First-principles data

Si(100)-(2×1), with one OH and one H on each dimer, and every OH on the same side of the row, after replacing 2.5 OH per nm² by F, removal of one surface atom as SiF(g), 1.18 nm² cell by r²SCAN+rVV10 (remark: not checked against measurements; an upper bound) -> ΔE_removal at the most favorable site found, with any ligands drawn from the surface 6.16 eV
Si0.5Ge0.5(100)-(2×1) with one H per dimer atom, after substituting Br for 4.9 H per nm², removal of one surface atom as SiBr(g), 1.23 nm² cell by HSE06//r²SCAN+rVV10 (remark: not checked against measurements; an upper bound; one random arrangement of the alloy) -> ΔE_removal at the most favorable site found, with any ligands drawn from the surface 5.38 eV
Br-covered Al(110) at a coverage of 17.8 Br atoms/nm², starting from the clean surface, removal of one surface atom as AlBr2(g), 0.90 nm² cell by RPBE//r²SCAN+rVV10 (remark: not checked against measurements; a rebuilt layer, which a real surface needn't reach; an upper bound) -> ΔE_removal at the most favorable site found, with any ligands drawn from the surface -1.13 eV
O-covered Cu(111) at a coverage of 1.5 O atoms/nm², starting from the clean surface, removal of one surface atom as CuO(g), 0.66 nm² cell by rev-vdW-DF2//r²SCAN+rVV10 (remark: not checked against measurements; an upper bound) -> ΔE_removal at the most favorable site found, with any ligands drawn from the surface 5.65 eV